Formula	Space group	Method	Remark	p-type limit of EF − EV [eV]	EC − EF at the n-type dopability limit [eV]
Rb2Pt(CN)4	Imma, no. 74	r2SCAN with HSE06 band edges	-	3.12	-0.80
Ba3Al4O9	P-1, no. 2	r2SCAN with HSE06 band edges	only lower bounds	0.84	-0.29